With RPBE, we obtain for Al substituting for Ni at the Σ5 (210)[001] symmetric tilt grain boundary in CsCl-type NiAl (one antisite atom per 0.73 nm²) (remark: not checked against measurements) a min E$_{seg}$ vs. substitutional solute in bulk NiAl (E$_{seg}$ < 0: segregation favored) of -1.00 eV.